When Ti6InPb (space group Pm-3, no. 200) is calculated with r2SCAN, the density of states within about 0.2 eV of the Fermi level is 1.504 states/eV per atom, the shear modulus (Hill average) is 45.42 GPa, the Young's modulus (Hill average) is 120.5 GPa, the elastic constant C11 is 211.4 GPa, the elastic constant C12 is 68.03 GPa and the elastic constant C44 is 33.17 GPa.
We ran LDA on Ba2AuIn3 (space group Cm, no. 8) (at 8 GPa) and found that its density of states within about 0.2 eV of the Fermi level is 0.623 states/eV per atom.
We ran LDA on Sc3ZrAs2 (space group P-4m2) and found that its density of states within about 0.2 eV of the Fermi level is 0.848 states/eV per atom.
When marcasite-type NiSe2 (space group Pnnm, no. 58) is calculated with r2SCAN, the density of states within about 0.2 eV of the Fermi level is 0.595 states/eV per atom.